Formula; Symmetry; System; Method; Remark; Result
ordered W0.5Mo0.5Te2; -; free-standing 2D crystal; r2SCAN meta-GGA; -; ionisation energy 4.97 eV
rhombohedral ordered CoGe0.25Si0.75; R3; at p = 4.5 GPa; PBE0; doubtful: the step to a band edge, which was taken from another method's bands, may not hold here; calculated E_g 0.72 eV
chalcopyrite CdSiAs2; I-42d; -; DFT (PBE); -; electron effective mass 0.04 m₀
rhombohedral Fe2OSe; R-3m; -; PBE+U; -; net spin moment 1.85 μ_B/atom
In3AlN3As; R3m; -; DFT (PBEsol); -; calculated E_g 0.00 eV
trigonal ordered Zn0.875Hg0.125S; P3m1; -; DFT-LDA; -; cell volume per atom 19.6 Å³/atom
trigonal BaMn3O9Sr2; P-3m1; -; DFT (PBEsol); not the ground state; ΔH_f -2.33 eV per atom
InS (indium(II) sulfide); -; free-standing 2D crystal, uniaxially strained in-plane by +0.8%, normal to a shortest lattice vector; HSE06+D3(BJ)-ATM; -; ionisation energy 6.97 eV
monoclinic BGa2InN4; Pm; -; DFT (PBEsol); -; "ρ 6.162 g cm⁻³; average nearest-neighbour interatomic distance 1.778 Å; cell parameter a 5.121 Å; length of lattice vector b 3.116 Å; lattice parameter c 5.422 Å; conventional unit cell angle β 90.41 deg"
tetragonal C2MoTa; P4/mmm; -; optB86b-vdW; -; bulk modulus 337 GPa
InAl2As3; I-4m2; -; GLLB-SC; -; calculated smallest valence-to-conduction band gap at the same k-point 2.188 eV
orthorhombic Al10Ba10BiIn; Pmm2; -; DFT (PBEsol); -; density of states within about 0.4 eV of the Fermi energy 0.533 states/eV per atom